According to r2SCAN meta-GGA, the Sc-Hf-Ni compound ScHf₃Ni₁₂ (Im3̄m) has a formation energy of -0.47 eV/atom.
According to DFT (PBEsol), the copper aluminum telluride Cu₂AlTe₃ (Cmc2₁) has a formation energy of -0.18 eV/atom.
According to PBE0, the scandium gallium aluminum oxide ScGa₂AlO₆ (Pna2₁) has a formation energy of -2.69 eV/atom.
At the r2SCAN meta-GGA level, the scandium magnesium hafnium arsenide Sc₁₁Mg₄Hf₅As₂₀ (I4/m) shows a formation energy of -1.30 eV/atom.
According to r2SCAN+rVV10, Gd₃NSe₃ (Pnma) has a formation energy of -2.12 eV/atom.
At the r2SCAN meta-GGA level, TiRu2Ga2 (I4/mmm) shows a formation energy of -0.61 eV/atom.
At the r2SCAN+rVV10 level, CsAlWSi₂N₅ (P3) shows a formation energy of -1.09 eV/atom.
According to r2SCAN meta-GGA, BaLa₃SbTe₃ (P4/mmm) has a formation energy of -1.81 eV/atom.
At the r2SCAN meta-GGA level, CaGeI4 (Cmmm) shows a formation energy of -1.02 eV/atom.
According to r2SCAN+rVV10, the lithium gallium oxide LiGaO₂ (I4₁/amd) has a formation energy of -2.21 eV/atom.
According to r2SCAN+rVV10, the cesium rhodium telluride CsRh₄₀Te₈ (P4/mmm) has a formation energy of -0.09 eV/atom.
At the r2SCAN+rVV10 level, ZrTiIn2Si3Te (Cmcm) shows a formation energy of -0.54 eV/atom.
According to r2SCAN+D4, the thorium telluride ThTe₂ (P3̄m1) has a formation energy of -1.37 eV/atom.
At the r2SCAN meta-GGA level, Ca₆Sc₁₅Th₂HfO₃₂ (Pm) shows a formation energy of -3.60 eV/atom.
At the r2SCAN meta-GGA level, FeAuB (Cmcm) shows a formation energy of -0.04 eV/atom.
According to r2SCAN meta-GGA, the Pt-Cu compound Pt₂₇Cu₅ (P4/mmm) has a formation energy of -0.10 eV/atom.
According to r2SCAN+rVV10, the cesium aluminum telluride CsAlTe₂ (C2/m) has a formation energy of -0.99 eV/atom.
According to r2SCAN meta-GGA, Li₃Cd₂SbO₆ (C2/m) has a formation energy of -1.74 eV/atom.
At the r2SCAN meta-GGA level, Ca2PN3 (Cmce) shows a formation energy of -1.33 eV/atom.
At the r2SCAN meta-GGA level, Li₄Ca₄Si₂S₅ (P3̄m1) shows a formation energy of -1.66 eV/atom.
At the r2SCAN meta-GGA level, Lu3Mg2GaGe2O12 (I41/acd) shows a formation energy of -2.92 eV/atom.
At the r2SCAN+rVV10 level, the barium bismuth ruthenium oxide BaBi₂Ru₈O₂₄ (Cm) shows a formation energy of -1.27 eV/atom.
At the r2SCAN meta-GGA level, the Ba-Ca-Zn compound BaCaZn (P4/nmm) shows a formation energy of -0.14 eV/atom.
According to r2SCAN+rVV10, Zn₅TeS₆ (P4₂/mmc) has a formation energy of -0.76 eV/atom.